Calculated properties

reaction MoCl(NH2)(g) + e⁻ → MoCl(g) + NH2⁻(g) / PBE0-D3(BJ)//ωB97X-D3(BJ) (remark: not checked against measurements) / 0 K thermochemical threshold energy 2.77 eV
gas-phase dissociative ionization e⁻ + MgCp(SMe) → Mg(SMe) + Cp⁺ + 2 e⁻ / B2GP-PLYP-D3(BJ)//ωB97X-D3(BJ) (remark: not checked against measurements) / 0 K thermochemical threshold energy 11.75 eV
O⁺ fragment ion production via e⁻ + ZrOI → ZrI + O⁺ + 2e⁻ in the gas phase / CCSD(T)//ωB97X-D3(BJ) (remark: not checked against measurements; a large triples correction; a ground state's spin is unsure) / 0 K thermochemical threshold energy 21.58 eV
gas-phase EI fragmentation WI2 + e⁻ → [WI]⁺ + I + 2e⁻ / r2SCAN-D4//ωB97X-D3(BJ) (remark: not checked against measurements; includes a large, rough spin-orbit shift) / 0 K thermochemical threshold energy 10.84 eV
Br⁺ fragment ion production via e⁻ + POBr → PO + Br⁺ + 2e⁻ in the gas phase / PBE0-D3(BJ)//ωB97X-D3(BJ) (remark: not checked against measurements) / 0 K thermochemical threshold energy 14.91 eV
the gas-phase dissociative ionization e⁻ + GaHBr2 → GaBr2⁺ + H + 2 e⁻ / ωB97M-V//ωB97X-D3(BJ) (remark: not checked against measurements) / 0 K thermochemical threshold energy 10.99 eV
gas-phase dissociative ionization e⁻ + ZnEt(CF3) → Zn(CF3)⁺ + C2H5 + 2 e⁻ / B2GP-PLYP-D3(BJ)//ωB97X-D3(BJ) (remark: not checked against measurements) / 0 K thermochemical threshold energy 11.07 eV
the gas-phase ion-pair formation e⁻ + AlH(SiH3) → AlH⁺ + SiH3⁻ + e⁻ / r2SCAN-D4//ωB97X-D3(BJ) (remark: not checked against measurements) / 0 K thermochemical threshold energy 8.47 eV
gas-phase EI fragmentation CFClBr + e⁻ → [CClBr]⁺ + F + 2e⁻ / PBE0-D3(BJ)//ωB97X-D3(BJ) (remark: not checked against measurements) / 0 K thermochemical threshold energy 13.14 eV
formation of the CFBr2⁺/H⁻ ion pair in electron collisions with free CHFBr2 molecules / PBE0-D3(BJ)//ωB97X-D3(BJ) (remark: not checked against measurements) / 0 K thermochemical threshold energy 11.37 eV
the gas-phase dissociative electron attachment e⁻ + 1-C4F8 → CF2CFCF2 + CF3⁻, parent molecule: octafluoro-1-butene / PBE0-D3(BJ)//ωB97X-D3(BJ) (remark: not checked against measurements) / 0 K thermochemical threshold energy 1.87 eV
electron-attachment-induced CO loss from gas-phase RuF(CO)4 giving RuF(CO)3⁻ / r2SCAN-D4//ωB97X-D3(BJ) (remark: not checked against measurements) / 0 K thermochemical threshold energy -1.64 eV